PBEsol+D3(BJ) gives cubic Ca2Sn(111) surface (Fm-3m) (film thickness 8.6 Å) (remark: doubtful: it includes the strain energy of another functional's geometry) a surface energy of 0.75 J/m2.
DFT (PBEsol) predicts that Ti5Co(10-10) surface (P6_3/mmc) (film thickness 14.1 Å) has a surface energy of 1.93 J/m2.